We ran DFT (r2SCAN) on an O atom (bonded to 3 Ga; 3.62 Å from the defect) at an O vacancy (charge 0; the missing O was bonded to 1 Ga and 2 Zn; nearest metals Ga at 1.5 Å, Zn at 1.6 Å, Zn at 2.5 Å, Ga at 3.2 Å and Ga at 3.5 Å) in Ga-Zn-O in the amorphous phase (Ga:Zn at. ratio 5:1) (remark: such values missed their lab check; a learned potential made the glass) and found that its oxygen-17 quadrupolar coupling C_Q is 5.01 MHz and its EFG tensor asymmetry is 0.46. We ran HSE06 on r²SCAN geometries on an O atom (bonded to 2 In and 1 Zn; 3.20 Å from the defect) at an O vacancy (charge 0; the missing O was bonded to 1 In and 3 Zn; nearest metals Zn at 1.7 Å, In at 2.4 Å, Zn at 2.4 Å, Zn at 2.7 Å and Zn at 3.0 Å) in In-Zn-O in the amorphous phase (In:Zn at. ratio 1:2) (remark: such values missed their lab check; a learned potential made the glass) and found that its oxygen-17 quadrupolar coupling C_Q is 5.27 MHz. We ran LAK on r²SCAN geometries on an O atom (bonded to 1 In and 2 Ga; 3.16 Å from the defect) at interstitial H (charge -1; as a hydroxyl; nearest metals Zn at 2.5 Å, Zn at 2.5 Å, Ga at 2.6 Å, Ga at 2.6 Å and Ga at 2.9 Å) in amorphous In-Ga-Zn oxide (In:Ga:Zn = 1:2:1) (remark: such values missed their lab check; a learned potential made the glass; metals trap two of the electrons, and in HSE06 such forms are almost never as stable as charge +1; includes a lasting rearrangement of the glass) and found that its oxygen-17 quadrupolar coupling C_Q is 5.93 MHz. When an O atom (bonded to 3 In and 1 Zn; 2.77 Å from the defect) at interstitial H (charge -1; as H on metal; nearest metals Zn at 1.6 Å, In at 1.9 Å, Zn at 2.2 Å, Zn at 3.1 Å and In at 3.2 Å) in amorphous In-Zn oxide (In:Zn = 1:5) is calculated with DFT (r2SCAN) (remark: such values missed their lab check; a learned potential made the glass; usually not the lowest form at this charge; includes a lasting rearrangement of the glass), the oxygen-17 quadrupolar coupling C_Q is -2.42 MHz and the EFG tensor asymmetry is 0.81.